Simulation summary

PBE gives GaAlN2 (P3m1) (+1.2% uniaxial strain along [1-100]) an a of 3.198 Å, a lattice parameter c of 15.39 Å, a ρ_calc of 4.594 g cm⁻³, an average nearest-neighbor distance of 1.926 Å, a shortest center-to-vertex distance in the N coordination polyhedron of 1.909 Å and a largest N–ligand distance in the first coordination shell of 1.988 Å.